r2SCAN + a Boltzmann size-effect model predicts that MgCu2 in Fd-3m ((001) top surface, current along [110], single crystal with fully diffuse surfaces) (remark: not checked against measurements; its bulk resistivity comes from a calculation that missed its lab check) has a ρ_film (5 nm, 295 K) of 9.94 μΩ cm, a ρ_film (10 nm, 295 K) of 7.66 μΩ cm and a ρ_film (20 nm, 295 K) of 6.25 μΩ cm.
PBEsol + non-self-consistent spin-orbit coupling on rescaled r2SCAN geometries gives an isolated [111] nanowire with a diameter of 0.77 nm, made of Ag in Fm-3m (19 atoms per repeat, 300 K, current along the wire) (remark: not checked against measurements) a Sharvin conductance of 5.59 G₀, a specific ballistic conductance G_b/A of 0.961 ×10¹⁵ S/m², a ballistic G/A as a fraction of the bulk value of 1.09 and an electrical conductivity normalized to the bulk value for the same constant relaxation time of 0.785.
r2SCAN+rVV10 predicts that (1,3-cyclohexadiene)(p-cymene)ruthenium adsorbed on a full inhibitor layer of acetic acid (bound by AcOH + NH2* → C2H3O2* + NH3; 4.3 per nm²), less one molecule per cell, on amorphous Si3N4 with surface densities of 4.3 NH2 and 4.3 NH per nm² (1.16 nm² cell) (remark: one patch of a glass that a learned potential made; the slab has a lower form) has a smallest separation between an H atom of the molecule and an O atom of an inhibitor of 2.37 Å, a precursor Ru height above the top non-hydrogen atom of the undisturbed layer of 1.4 Å and a net Bader charge of the adsorbed molecule of 0.03 e.
DFT-r2SCAN predicts that substitutional Cu on the Ni sublattice at the Σ7 (321)/[-111] STGB in CsCl-type NiAl (one solute atom per 0.92 nm²) (remark: not checked against measurements) has a Rice-Wang change in work of separation per solute atom, solute left in its as-cleaved position (negative if embrittling) of 0.12 eV, a work of separation with solute minus that without, per area (solute not moved to another surface site after cleavage) of 0.02 J m-2 and an energy to transfer the solute from a substitutional site in bulk NiAl to the free-surface site where cleavage leaves it of -0.17 eV.
PBE0-D3(BJ)//ωB97X-D3(BJ) predicts that the gas-phase dissociative ionization e⁻ + ZrCpBr3 → ZrCpBr2 + Br⁺ + 2 e⁻ (remark: not checked against measurements) has a thermodynamic threshold (T = 0 K) of 15.77 eV.
DFT-HSE06 gives the nitrogen-on-oxygen substitutional defect in InGaZnO4 (amorphous, 3 K/ps cooling) (at an O site originally bonded to Ga at 1.82 Å, Zn at 1.91 Å, In at 2.07 Å) (remark: a learned potential made the glass; not checked against measurements, and a related check on crystals missed; a single hole may be bound too weakly; one site in one model) an effective electron correlation energy (U) of 0.66 eV.
r2SCAN+rVV10 predicts that the reaction O-H* + MoCl5 → O-MoCl4* + HCl at a full inhibitor layer of 1,2,4-triazole (bound by triazole + OH* → C2H2N3* + H2O; 2.7 per nm²) on amorphous Al2O3 with 7.2 OH per 100 Å² of surface (1.11 nm² cell) (remark: one patch of a glass that a learned potential made; the slab has a lower form) has a Bader charge of the reacting O atom at the transition state of -1.22 e, a Bader charge of the reacting H atom at the transition state of 0.51 e, a Bader charge of the reacting Mo atom at the transition state of 2.20 e and a Bader charge of the reacting Cl atom at the transition state of -0.52 e.
r2SCAN with half a core hole predicts that an O atom (neighbours Ga at 1.91 Å (which has 5 O), Ga at 2.08 Å (5 O), In at 2.18 Å (6 O), In at 2.19 Å (6 O)) in a-InGaZnO (In:Ga:Zn = 3:1:1) (defect-free, quenched sample 1, 1 eV broadening, energy scale calibrated to ZnO's measured peak) (remark: not checked against measurements; a learned potential made the glass) has an O K-edge absorption cross section at the 1st of 2 peaks of 1.15 Mb and an O K-edge absorption cross section at the 2nd of 2 peaks of 1.26 Mb.
rev-vdW-DF2 with spin-orbit coupling predicts that 2L WSe2 (3R, AbA/BcB) (under a vertical pressure of 8 GPa, sites lettered from the bottom, anions in capitals) (remark: not checked against measurements) has a K-point splitting of the top two valence bands of 166 meV and an interlayer electrostatic potential difference (top minus bottom, averaged over each layer's atoms) of -123.7 mV.
ωB97M-V//ωB97X-D3(BJ) predicts that gaseous Ir(CNMe) (name: (methyl isocyanide)iridium) (remark: not checked against measurements) has a vertical IP of 7.25 eV and an IP_ad of 7.14 eV.
a collision-limit estimate on ωB97M-V//PBE0-D3(BJ) gives the gas-phase reaction W(NtBu)2(OiPr)2 → W(NtBu)2(OiPr) + OiPr (remark: not checked against measurements) a log10 of an upper bound on the high-pressure rate constant in s⁻¹ at 200 °C of -25.5, a log10 of an upper bound on the high-pressure rate constant in s⁻¹ at 300 °C of -17.3 and a log10 of an upper bound on the high-pressure rate constant in s⁻¹ at 400 °C of -11.5.
RPBE-D3//r2SCAN+rVV10 predicts that RuCp2 adsorbed on bare GaAs(110) (coverage 0.74 per nm², intact) (remark: the same calculation in r2SCAN+rVV10 missed its lab check) has an adsorption energy, defined as E(adsorbate/surface) − E(surface) − E(free adsorbate) of -0.55 eV.